First-principles data

According to GW (G₀W₀@PBE), InGaSSe (P-6m2) has a calculated E_g (direct) of 1.400 eV.